DFT results

| crystal | symmetry | system | method | remark | result |
|---|---|---|---|---|---|
| rhombohedral Ba2AuN | R3m, #160 | - | PET-MAD-S 1.6 (machine-learned potential) | - | volume 28.0 A^3/atom |
| rhombohedral Sc4In3N7 | R3m, #160 | uniaxial strain ε = -3% along [0001] | r²SCAN | - | mean lateral strain ε_lat 0.625 % |
| AgCo2Al3 | P4/mmm | - | LDA | - | lowest optical-branch frequency at the BZ center (negative for an imaginary mode) 76.77 cm^-1 |
| CaCuSn | P4/nmm | - | LDA | - | formation energy per atom -0.49 eV per atom |
| orthorhombic MgVO3 | Cmcm, #63 | ε_biax = +0.8% in the (100) plane | HISS | without LO-TO splitting | highest Γ-point phonon frequency 1035 cm^-1 |
| tetragonal Pt2AgCu5 | I4/mmm, #139 | - | HSE06 | - | volume 13.5 A^3/atom |
| Cs2TeO4 | I4/mmm | - | PBEsol | - | electron band mass 0.72 m_e |
| orthorhombic TaWMo2C4 | Pmm2, #25 | - | HSE06 | - | near-Fermi-level density of states (DOS, window half-width ≈ 0.2 eV) 0.297 states/eV per atom |
| tetragonal MgYZn2Ga | I-4m2, #119 | at the lattice parameters of MgYZn2Pb | LDA | - | calculated band-gap energy 0.00 eV |
| cubic YScF6 | Fm-3m, #225 | - | MS-B86bl | - | calculated band-gap energy 7.21 eV |
| rhombohedral ordered Sc0.2Ga0.4Al0.4N | R3m, #160 | ε_biax = +1% in the (0001) plane | evGW0@r²SCAN | - | calculated band-gap energy 3.90 eV |
| orthorhombic Li3Cl2At | Imm2, #44 | ε_biax = +2.4% in the (001) plane | AM05 | - | calculated band-gap energy 3.42 eV |
| monoclinic Fe2Co | C2/m, #12 | - | HSE06 | - | volume 12.0 A^3/atom |
| orthorhombic Pd4Au | Immm, #71 | - | PBEsol | - | calculated band-gap energy 0.00 eV |
| cubic Zr6ZnSn | Pm-3, #200 | - | HSE06 | - | formation energy per atom -0.23 eV per atom |
| InPS2Se2 | C2 | - | LDA | - | calculated smallest valence-to-conduction band gap at the same k-point 1.886 eV |
| C15 LaRh2 | Fd-3m, #227 | - | HSE06 | without LO-TO splitting | highest Γ-point phonon frequency 237 cm^-1 |
| rhombohedral CaZn3SeTe3 | R3m, #160 | at 2 GPa | SevenNet-l3i5 (machine-learned potential) | - | volume 29.7 A^3/atom |
| tetragonal Cs2GeCl5Br | I4mm, #107 | +1.6% [110] uniaxial strain, lateral dimensions fixed | r²SCAN+D3(BJ) | - | calculated smallest valence-to-conduction band gap at the same k-point 2.356 eV |
| rhombohedral MgWCl6 | R-3, #148 | - | PBEsol | - | volume 22.0 A^3/atom |
| monoclinic Mg2Sb2SeS3I2 | Cm, #8 | - | r²SCAN+SOC | - | mixing energy relative to MgSbSe2I and MgSbS2I in the C2/m structure 1.472 meV/atom |
| monoclinic Sr2LuWO6 | C2/m, #12 | - | HSE06 | without LO-TO splitting | highest Γ-point phonon frequency 820 cm^-1 |
| monoclinic Cs2RbIr3S6 | Cm, #8 | - | HSE06 | - | calculated band-gap energy 2.33 eV |
| tetragonal KLi2SbSe4 | I-42m, #121 | - | mBEEF | - | volume 27.9 A^3/atom |